TASK predicts that a C vacancy near the interface of SiO2 on 4H-SiC(11-20) (0.8 Å into the 4H-SiC from interface 2, at a site bonded to 1 O + 3 Si) (remark: one site in one model; a metastable level in HSE06; a charge may be bound only by the small cell; an unsure charge correction; the same calculation in HSE06 missed its lab check) has a defect level (-2/-3) above EV of 4H-SiC of 0.06 eV.